Simulation summary

compound; system; theory; remark; Bader charge of C (ground state) [e]; Bader charge of C (with the core hole, counting its charge) [e]; adsorbate's gain of Bader electrons with the core hole (which overstates the charge transfer); range of the initial-state C 1s shifts over the like atoms (highest less lowest) [eV]
amorphous SiO₂ with a surface Si-CH₃ density of 4.1 nm⁻²; "C atom (in C3H6O; bonded to 3 H and C; one of 2 alike) of reacted acetone (turned into C4H9O (with CH3 from the slab, on Si)), coverage 0.69 per nm²"; r2SCAN on r2SCAN+rVV10 geometries; "one small patch, and a learned potential made the glass; other products may be lower"; 0.03; -1.10; 0.21; 0.18